Sc2Pt2Ga [Immm] by r²SCAN → DOS at EF 0.51 per eV per atom
ZrPd8Al2 [C2/m] by r²SCAN → DOS at EF 0.43 per eV per atom